[r2SCAN] CaFe₂Se₄ in I422, no. 97: density = 4.53 g/cm³, cohesive energy = 3.97 eV/atom
[r2SCAN] MgSbS₂Br in C2/m, no. 12: electronic permittivity by r2SCAN = 6.49
[r²SCAN+D4] NH₄SF₃ in C2/m, no. 12: density = 1.49 g/cm³
[r2SCAN] FrIBr in I4/mmm, no. 139: net moment = 0.00 μB/atom